Calculated properties

compound	space group	system	method	result
PdPt7Ge3Si5	Pm	-	r²SCAN	lattice parameter a 8.297 angstrom; unit-cell parameter b 3.617 angstrom; unit-cell edge length c 8.312 angstrom
AlGaIn4As6	Pm	-	r²SCAN	lattice parameter a 7.298 angstrom; unit-cell parameter b 4.219 angstrom; unit-cell edge length c 10.35 angstrom
InAgBaP2	C2/m	-	HSE	lattice parameter a 13.39 angstrom; unit-cell parameter b 4.331 angstrom; unit-cell edge length c 9.298 angstrom; ρ 5.263 g/cm³; mean nearest-neighbour distance 2.682 angstrom; conventional-cell β 98.95 °
Bi2Ba5O2	C2/m	-	HSE	lattice parameter a 14.30 angstrom; unit-cell parameter b 5.624 angstrom; unit-cell edge length c 8.130 angstrom; ρ 5.987 g/cm³; mean nearest-neighbour distance 2.753 angstrom; conventional-cell β 105.4 °
La8SnSb3Te4	R-3m	-	r²SCAN	lattice parameter a 9.252 angstrom; unit-cell edge length c 22.66 angstrom
BiSc2S	R-3m	As substitutional on Bi (AsBi), site fraction 1/7	r²SCAN	lattice parameter a 3.900 angstrom; unit-cell edge length c 19.68 angstrom; ⟨d⟩ from the doped site to its 6 NNs 2.754 angstrom; ΔV_atom/V_atom -1.514 %
SnAgScS4	Imma	Se substitutional on S (SeS) (next to 1 Ag, 1 Sc and 2 Sn), site fraction 1/16	r²SCAN	lattice parameter a 7.589 angstrom; unit-cell parameter b 7.662 angstrom; unit-cell edge length c 10.82 angstrom; ⟨d⟩ from the doped site to its 4 NNs 2.708 angstrom; ΔV_atom/V_atom 0.883 %
NbW2MoS8	P1	-	r2SCAN+D3(BJ)	lattice parameter a 3.217 angstrom; unit-cell parameter b 7.105 angstrom; unit-cell edge length c 9.590 angstrom
cubic perovskite MoBaO3	Pm-3m	Cs substitutional on Ba (CsBa), site fraction 1/8	r²SCAN	lattice parameter a 4.039 angstrom; ⟨d⟩ from the doped site to its 12 NNs 2.914 angstrom; ΔV_atom/V_atom 0.105 %
PdNbSi	Pnma	vanadium substitutional on Nb, 12.5% V-doped	r²SCAN	lattice parameter a 6.439 angstrom; unit-cell parameter b 3.739 angstrom; unit-cell edge length c 7.437 angstrom; ⟨d⟩ from the doped site to its 13 NNs 2.866 angstrom; ΔV_atom/V_atom -0.946 %
Mo4W2Nb3	P-3m1	-	r²SCAN	lattice parameter a 4.512 angstrom; unit-cell edge length c 8.346 angstrom
Zn2AgAu2Sr	P-3m1	-	r²SCAN	lattice parameter a 4.472 angstrom; unit-cell edge length c 7.171 angstrom
Cu3Au-type InPt3	-	Zn substitutional on Pt (ZnPt), site fraction 1/24	r²SCAN	lattice parameter a 4.013 angstrom; ⟨d⟩ from the doped site to its 12 NNs 2.811 angstrom; ΔV_atom/V_atom -0.131 %
Pt2Te3	R-3c	Au substitutional on Pt (AuPt), site fraction 1/12	r²SCAN	lattice parameter a 6.937 angstrom; unit-cell edge length c 18.20 angstrom; ⟨d⟩ from the doped site to its 6 NNs 2.856 angstrom; ΔV_atom/V_atom 0.846 %
PtHfSi	Pnma	Sb substitutional on Si (SbSi), site fraction 1/8	r²SCAN	lattice parameter a 6.615 angstrom; unit-cell parameter b 3.934 angstrom; unit-cell edge length c 7.588 angstrom; ⟨d⟩ from the doped site to its 9 NNs 2.787 angstrom; ΔV_atom/V_atom 2.840 %
La3Te4	I-43d	S substitutional on Te (STe), site fraction 1/16	r²SCAN	lattice parameter a 9.695 angstrom; ⟨d⟩ from the doped site to its 9 NNs 3.510 angstrom; ΔV_atom/V_atom -0.685 %